compound & symmetry & system & functional & result \\
\hline
germanium & Ia-3, No. 206 & neutral C interstitial defect (C$_{\mathrm{i}}$), supercell size: 32 atoms, reference: pure elements & DFT (PBEsol) & defect formation energy 2.9 eV \\
Mn$_2$FeCo$_3$P$_3$ & Amm2, No. 38 & - & DFT (PBEsol) & volume 11 Å³ per atom \\